{"formula": "an isolated pair of neutral B and La atoms", "case": "lowest electronic state found, spin-unrestricted", "xc": "scalar-relativistic r2SCAN", "expectation value of S² (0.45 Å apart)": 0.00, "expectation value of S² (0.5 Å apart)": 0.38, "expectation value of S² (0.6 Å apart)": 2.01, "expectation value of S² (0.7 Å apart)": 0.00, "expectation value of S² (0.8 Å apart)": 0.00, "expectation value of S² (0.9 Å apart)": 0.00}
{"formula": "isolated neutral Ru–I atom pair", "case": "lowest-energy spin-unrestricted solution found", "xc": "scalar-relativistic r2SCAN", "expectation value of S² (0.8 Å apart)": 0.76, "expectation value of S² (0.9 Å apart)": 0.76, "expectation value of S² (1 Å apart)": 0.76, "expectation value of S² (1.1 Å apart)": 0.76, "expectation value of S² (1.2 Å apart)": 0.76, "expectation value of S² (1.3 Å apart)": 3.76}